First-principles data

Formula	Space group	System	Functional	Remark	Result
zinc blende GaP	-	oxygen–silicon complex (O_{P}–Si_{Ga}), charge 0, Cs symmetry, local vibrational mode: the 5th highest of 6, in a phonon gap	r2SCAN	-	greater of the fractional contributions to the mode kinetic energy from the 2 P neighbours 2.27 Å away from the Si of the defect 0.16; proportion of the vibrational mode's kinetic energy localised on the oxygen of the defect 0.15; kinetic energy fraction of the mode localized on the smaller contributor of the 2 P neighbors at 2.27 Å from the defect Si 0.15; proportion of the vibrational mode's kinetic energy localised on the silicon of the defect 0.13; modal KE fraction (nearby Ga, higher value of 2) 0.08; normalised kinetic energy distribution (KED) weight of the Ga atom contributing less to the mode out of 2 nearby 0.07
wurtzite GaN	-	aluminum–beryllium complex (Al_{Ga}–Beᵢ), charge +2, Cs symmetry, local vibrational mode: the 4th highest of 10 found about its light atoms, mostly of atoms other than the defect's Be and Al	r2SCAN	further local modes may be missing; may lie within the host's longitudinal optical band	normalized kinetic energy distribution (KED) weight in the mode for a neighboring N atom 1.85 Å away from the defect's Al 0.35; normalized kinetic energy distribution (KED) weight in the mode for a neighboring N atom 1.83 Å away from the defect's Al 0.08; proportion of the vibrational mode's kinetic energy localised on the aluminum of the defect 0.08; fraction of the mode's kinetic energy on a nearby N atom 0.07; normalized kinetic energy distribution (KED) weight in the mode for a neighboring N atom 1.68 Å away from the defect's Be 0.02; proportion of the vibrational mode's kinetic energy localised on the beryllium of the defect 0.02
w-AlN	-	boron–carbon complex (B_{Al}–C_{N}), charge +2, Cs symmetry, local vibrational mode: the highest of 2, shared by the defect's B and C	r2SCAN	-	proportion of the vibrational mode's kinetic energy localised on the boron of the defect 0.59; proportion of the vibrational mode's kinetic energy localised on the carbon of the defect 0.35; normalized kinetic energy distribution (KED) weight in the mode for a neighboring N atom 1.51 Å away from the defect's B 0.02; angle between the c axis and the displacement of the defect B atom 64 deg
hexagonal La₂O₃	-	hafnium–oxygen complex (Hf_{La}–Oᵢ), charge -1, C3 but nearly C3v symmetry, local vibrational mode: the 3rd highest of 4, mostly of atoms other than the defect's O, 2-fold degenerate	r2SCAN	the structure may be metastable in r2SCAN; may lie within the host's longitudinal optical band	fractional contribution to the kinetic energy of the mode from one oxygen atom located 2.99 Å from the defect oxygen 0.21; fractional contribution to the kinetic energy of the mode from one oxygen atom located 3.02 Å from the defect oxygen 0.19; fractional contribution to the kinetic energy of the mode from one oxygen atom located 2.98 Å from the defect oxygen 0.18; kinetic energy fraction of the mode localized on a Hf neighbor at 1.94 Å from the defect O 0.05; fraction of the mode's kinetic energy on a nearby O atom 0.05
diamond cubic Si	Fd3̄m, No. 227	boron–cobalt complex (B_{Si}–Coᵢ), charge 0, C3v symmetry, local vibrational mode: the 2nd highest of 2, 2-fold degenerate	r2SCAN	less sure, as it changed much in a smaller cell	proportion of the vibrational mode's kinetic energy localised on the boron of the defect 0.32; kinetic energy fraction of the mode localised on the largest contributor of the 3 Si neighbours at 2.15 Å from the defect B 0.06; kinetic energy fraction of the mode localized on the 2nd largest contributor of the 3 Si neighbors at 2.15 Å from the defect B 0.06; 3rd largest fractional contribution to the mode kinetic energy among the 3 Si neighbors 2.15 Å away from the B of the defect 0.04
diamond-cubic Ge	Fd-3m	N on Ge's site next to Si on Ge's site, at the measured lattice, charge -1, Cs symmetry, local vibrational mode: the 2nd highest of 5	r2SCAN	-	proportion of the vibrational mode's kinetic energy localised on the nitrogen of the defect 0.87; proportion of the vibrational mode's kinetic energy localised on the silicon of the defect 0.07; greater of the fractional contributions to the mode kinetic energy from the 2 Ge neighbours 1.98 Å away from the N of the defect 0.03; kinetic energy fraction of the mode localized on the smaller contributor of the 2 Ge neighbors at 1.98 Å from the defect N 0.03; vibration angle of the defect's N atom from a ⟨110⟩ direction 0 deg
wurtzite OZn	-	magnesium–silicon complex (Mg_{Zn}–Si_{Zn}), charge +2, Cs symmetry, local vibrational mode: the 9th highest of 9 found about its light atoms, in a phonon gap	r2SCAN	further local modes may be missing	fraction of the mode's kinetic energy on an O atom 1.66 Å from the defect's Si (largest fraction among 3 such atoms) 0.27; proportion of the vibrational mode's kinetic energy localised on the magnesium of the defect 0.15; normalized kinetic energy distribution (KED) weight in the mode for a neighboring O atom 1.67 Å away from the defect's Si 0.15; kinetic energy distribution (KED) fraction for the 2nd most contributing of 3 O atoms located 1.66 Å from the defect Si 0.11; kinetic energy distribution (KED) fraction for the 3rd most contributing of 3 O atoms located 1.66 Å from the defect Si 0.04